Computed values

Crystal & Case & Functional & Remark & Result \\
\hline
hydroxylated α-Al2O3 (0001) facet with bridge-bonded OH at a surface concentration of 15.3/nm² & Al atom (in C4H10AlO; bonded to O and C, and to 3 O of the surface) of the adsorbed product of the step O-H* + AlMe2(OiPr) → O-AlMe(OiPr)* + CH4, θ = 0.73 nm⁻² & r2SCAN ΔSCF on r2SCAN+rVV10 geometries & its lab check passed, but had no case like this; the product may have lower forms & core-level Al 2p3/2 binding-energy shift (relative to the substrate's own line) 0.01 eV; initial-state part of the Al 2p3/2 shift (relative to the substrate's own line) -0.20 eV; final-state (screening) part of the Al 2p3/2 shift (relative to the substrate's own line) 0.21 eV \\
AlN (0001) face with adsorbed fluorine (F/top-layer Al atomic ratio = 0.75) & surface Al atom (bonded to 3 N, and to N of the adsorbate; 1.9 Å below the adsorbate-free surface's top heavy atom) beside intact adsorbed aniline, θ = 1.00 nm⁻² & r2SCAN ΔSCF on r2SCAN+rVV10 geometries & its lab check passed, but had no case like this; the slab has an unscreened polarization field; the slab's own field lowers the top's lines by roughly 0.55 eV against the substrate's; a bond of the surface opens & core-level Al 2p3/2 binding-energy shift (relative to the substrate's own line) 0.06 eV; initial-state part of the Al 2p3/2 shift (relative to the substrate's own line) -0.05 eV \\